Simulation summary

## InGaZnO4 in a low-density amorphous state at 5.53 g/cm³, O atom (bonded to 3 In and 1 Zn; 3.03 Å from the defect) at an O vacancy (charge +2; the missing O was bonded to 3 In and 1 Ga; nearest metals Ga at 2.1 Å, In at 2.4 Å, In at 2.4 Å, In at 2.6 Å and In at 3.1 Å)
HSE06 on r2SCAN geometries results
remark: such values missed their lab check; a learned potential made the glass; the sign means little, as η is near 1
¹⁷O C_Q: 1.82 MHz

## a-InGaZnO (In:Ga:Zn = 5:1:3), O atom (bonded to 3 In at 2.02 to 2.10 Å), quenched structure 2, no defects
LAK on r2SCAN geometries results
remark: such values missed their lab check; a learned potential made the glass
¹⁷O C_Q: 4.77 MHz

## a-InGaZnO (In:Ga:Zn = 1:2:1), O atom (bonded to 2 Ga and 1 Zn at 1.85 to 2.03 Å), quenched structure 4, no defects
DFT (r2SCAN) results
remark: such values missed their lab check; a learned potential made the glass
¹⁷O C_Q: 5.62 MHz
asymmetry parameter of the nuclear quadrupole interaction: 0.47

## a-InGaZnO (In:Ga:Zn = 3:1:1), O atom (bonded to 1 In and 2 Zn; 3.20 Å from the defect) at interstitial H (charge +1; as a hydroxyl; nearest metals In at 2.6 Å, In at 2.7 Å, In at 2.8 Å, Ga at 2.8 Å and In at 3.0 Å)
HSE06 on r2SCAN geometries results
remark: such values missed their lab check; a learned potential made the glass; the sign means little, as η is near 1
¹⁷O C_Q: -4.63 MHz

## amorphous In-Ga-Zn oxide (In:Ga:Zn = 3:1:2), O atom (bonded to 3 In; 3.11 Å from the defect) at interstitial H (charge -1; as a hydroxyl; nearest metals In at 2.6 Å, In at 2.7 Å, In at 3.0 Å, In at 3.0 Å and In at 3.1 Å)
HSE06 on r2SCAN geometries results
remark: such values missed their lab check; a learned potential made the glass; the structure isn't a minimum in HSE06; it may ionize in a larger cell; metals trap two of the electrons, and in HSE06 such forms are almost never as stable as charge +1; includes a lasting rearrangement of the glass
¹⁷O C_Q: -6.12 MHz

## non-crystalline In-Ga oxide of metal composition In:Ga = 1:1, O atom (bonded to 2 In and 1 Ga; 2.83 Å from the defect) at an O vacancy holding one H (charge -1; as H on metal; the missing O was bonded to 3 In; nearest metals In at 1.7 Å, In at 1.9 Å, In at 2.4 Å, Ga at 3.4 Å and In at 3.4 Å)
DFT (r2SCAN) results
remark: such values missed their lab check; a learned potential made the glass; metals trap two of the electrons, and in HSE06 such forms are almost never as stable as charge +1
¹⁷O C_Q: 4.73 MHz
asymmetry parameter of the nuclear quadrupole interaction: 0.62

## a-InGaZnO (In:Ga:Zn = 1:3:2), O atom (bonded to 1 In and 2 Ga; 2.75 Å from the defect) at an O vacancy holding one H (charge +1; as H on metal; the missing O was bonded to 3 Ga and 1 Zn; nearest metals Ga at 1.8 Å, Ga at 2.2 Å, Ga at 2.3 Å, Zn at 2.3 Å and Ga at 2.9 Å)
LAK on r2SCAN geometries results
remark: such values missed their lab check; a learned potential made the glass
¹⁷O C_Q: 5.06 MHz

## a-InGaZnO (In:Ga:Zn = 2:1:1), O atom (bonded to 3 In and 1 Ga at 2.06 to 2.28 Å), quenched structure 1, no defects
HSE06 on r2SCAN geometries results
remark: such values missed their lab check; a learned potential made the glass
¹⁷O C_Q: -1.97 MHz